Within PBEsol on rescaled r²SCAN geometries, interstitial H in Al3Sc (Pm-3m) (under 1 bar of H2, if no compound forms) (remark: not checked against measurements) is found to have a base-10 logarithm of the solid solubility of hydrogen at 100 °C in atoms per matrix atom of -10.1, a base-10 logarithm of the solid solubility of hydrogen at 400 °C in atoms per matrix atom of -6.9 and a base-10 logarithm of the solid solubility of hydrogen at 800 °C in atoms per matrix atom of -5.3. The Y(Nb) defect in Nb (Im-3m) was studied in LAK + defect scattering theory, where its Δρ_0/c in the dilute limit equals 4.32 μΩ cm per at.%. the gas-phase reaction HfCp2(OiPr)2 → HfCp2(OH)(OiPr) + propene was studied in transition-state theory on ωB97M-V//PBE0-D3(BJ) (remark: not checked against measurements), where its log10 k_uni (s⁻¹) in the high-pressure limit at 200 °C equals -15.5, its log10 k_uni (s⁻¹) in the high-pressure limit at 300 °C equals -10.4 and its log10 k_uni (s⁻¹) in the high-pressure limit at 400 °C equals -6.7. Within PBE0-D3(BJ)//ωB97X-D3(BJ), the gas-phase protolysis MoOCl4 + HN(CH3)2 → MoO(N(CH3)2)Cl3 + HCl (remark: the same calculation in ωB97M-V missed its lab check on activation energies) is found to have an activation enthalpy ΔH‡ at 298 K for the singlet pathway from isolated reactants of 16.5 kJ/mol. Within PBEsol on rescaled r²SCAN geometries, a freestanding 1.07-nm-thick (100)-oriented thin film of Cu (Fm-3m) ([001] transport, 6 ML slab, 300 K) (remark: not checked against measurements) is found to have a conductance per unit width in the ballistic limit of 14.1 G₀/nm, a ballistic conductance per unit cross-sectional area of 1.02 ×10¹⁵ S/m², a Sharvin conductance per unit area relative to the bulk value of 0.913 and a (σ/τ)/(σ/τ)_bulk at equal constant τ of 0.858. Within HISS, V_Si near the SiO2/Si(110) interface (8.6 Å into the Si from interface 1, at a site bonded to 4 Si) (remark: one site in one model; the same calculation in HSE06 missed its lab check) is found to have an energy of the +2/+1 charge transition level above the valence-band maximum of silicon of 0.00 eV, an energy of the +1/0 charge transition level above the valence-band maximum of silicon of 0.38 eV, an energy of the 0/-1 charge transition level above the valence-band maximum of silicon of 0.96 eV and an energy of the -1/-2 charge transition level above the valence-band maximum of silicon of 1.27 eV. Pca2₁ ZrO2 with 6.25% Al on cation sites, compensated by vacancies on 1.56% of O sites ((001) film, -3% biaxial strain, Zr30Al2O63 SQS cell, homogeneous polarization switching via Pbcm with O crossing the cation planes) was studied in LDA (remark: not checked against measurements), where its ΔE_sw (switching barrier) equals 99.5 meV per formula unit, its energy of the polarization-reversed state with respect to the starting state, for a fixed dopant arrangement equals 20.8 meV per formula unit and its spontaneous polarization P_s (half the switched charge along c) equals 67.6 μC/cm². The Na(Si) defect in sinoite (Si2ON2) was studied in DD-RSH-CAM (remark: this charge state isn't settled), where its shortest Na–O bond length, q = +3 equals 2.15 Å, its Na off-site displacement, q = +3 equals 2.50 Å, its shortest Na–O bond length, q = +1 equals 2.09 Å, its Na off-site displacement, q = +1 equals 3.00 Å, its shortest Na–O bond length, q = 0 equals 2.11 Å and its Na off-site displacement, q = 0 equals 2.46 Å. An H atom (neighbours Ga at 1.96 Å (which has 4 O); nearest O at 2.62 and 2.63 Å; H at 0.884 Å) at an O vacancy holding two H (charge +1; as H2; the missing O was bonded to 3 Ga; nearest metals Ga at 2.2 Å, Ga at 2.2 Å, Ga at 2.5 Å, In at 3.5 Å and Ga at 3.7 Å) in amorphous In-Ga oxide (In:Ga = 1:5) was studied in LAK on r²SCAN geometries (remark: a learned potential made the glass; it may ionize in a larger cell; this form is never the stable one in HSE06), where its s-projected atomic spin population (PAW sphere) equals 0.041 electrons. the reaction [Ru(NH3)5(H2O)]²⁺ ⇌ [Ru(NH3)5(OH)]⁺ + H⁺ in aqueous solution was studied in ωB97M-V/SMD//B3LYP-D4 with 12 explicit outer waters plus a DLPNO-CCSD(T) correction found without them (remark: the same calculation in ωB97M-V/SMD missed its lab check; the method's mean absolute error on like measurements is 1.9 log units), where its acid dissociation constant (pKa) at 25 °C equals 9.6. Within LAK on r²SCAN geometries, an O atom (bonded to 2 In and 1 Ga; 3.66 Å from the defect) at an O vacancy holding one H (charge -1; as H on metal; the missing O was bonded to 1 In, 1 Ga and 1 Zn; nearest metals In at 2.0 Å, Zn at 2.0 Å, Ga at 2.0 Å, Ga at 3.0 Å and Zn at 3.7 Å) in amorphous InGaZnO4 with a low mass density of 4.75 g cm⁻³ (remark: such values missed their lab check; a learned potential made the glass; it may ionize in a larger cell; metals trap two of the electrons, and in HSE06 such forms are almost never as stable as charge +1) is found to have a ¹⁷O quadrupolar coupling constant C_Q of 5.05 MHz. Within rev-vdW-DF2, the overall ALD reaction MoF6(g) + 3 CH3CH(CH3)OH(g) → Mo(s) + 3 CH3C(CH3)O(g) + 6 HF(g) (remark: this method missed its lab check, putting depositions too far uphill) is found to have a reaction energy (electronic) of 3.64 eV, a reaction free energy at 200 °C with each gas at 1 bar of -0.39 eV, a reaction free energy at 300 °C with each gas at 1 bar of -1.15 eV and a reaction free energy at 400 °C with each gas at 1 bar of -1.92 eV. H2S adsorbed on bare rutile SnO2(110) (coverage 0.78 per nm², reacted: split into SH (on Sn) and H (on O), 1 S-H bond opened) was studied in r²SCAN+rVV10 (remark: not checked against measurements; depends on the slab's thickness), where its energy change on reactive adsorption of the gas-phase molecule (negative if exothermic) equals -2.13 eV. Within HSE06 on r²SCAN geometries, an In atom (bonded to 6 O; 2.87 Å from the defect) at interstitial H (charge +1; as a hydroxyl; nearest metals Ga at 2.4 Å, Zn at 2.6 Å, In at 2.7 Å, Ga at 2.8 Å and In at 2.9 Å) in non-crystalline In–Ga–Zn oxide with [In]:[Ga]:[Zn] = 2:2:1 (remark: such values missed their lab check, which had only other elements; a learned potential made the glass) is found to have a ¹¹⁵In C_Q of -162 MHz. Within r²SCAN, an O atom (bonded to 1 In and 2 Ga; 3.70 Å from the defect) at an O vacancy (charge +2; the missing O was bonded to 2 In and 1 Ga; nearest metals Ga at 2.2 Å, In at 2.5 Å, In at 2.6 Å, Ga at 3.1 Å and In at 3.4 Å) in non-crystalline In–Ga–Zn oxide with [In]:[Ga]:[Zn] = 1:4:1 (remark: such values missed their lab check; a learned potential made the glass) is found to have a ¹⁷O quadrupolar coupling constant C_Q of 6.48 MHz and an asymmetry parameter η of the electric field gradient tensor of 0.30. adsorbed Al(C2H5)3 on the aluminum-terminated (001) surface of θ-phase CuAl2 already carrying 4.1 C2H5 per square nanometer (simulation cell of 1.46 nm² in the surface plane) was studied in rev-vdW-DF2 (remark: this method missed its lab check on clean surfaces; the surface itself rearranges; it binds differently on the clean surface), where its ΔΔE_ads vs. clean surface (positive = weaker binding) equals 0.59 eV.